{"formula": "Sr₂AgAuO₄", "sg": "C2/m, monoclinic", "xc": "hybrid DFT (HSE06)", "bulk modulus K [GPa]": 89}
{"formula": "Cu₂AgAl₃O₆", "sg": "C2/m, monoclinic", "xc": "DFT (r2SCAN)", "bulk modulus K [GPa]": 183}